At the ωB97X-V level, an intermediate of the gas-phase ligand exchange WH(O)F3 + BH3 → WH2(O)F2 + BH2F (singlet, with both the old and the new bonds) shows a r_B–F (bond formed during the reaction) of 1.46 Å and a Mayer bond order of the B–F bond formed in the reaction of 0.75.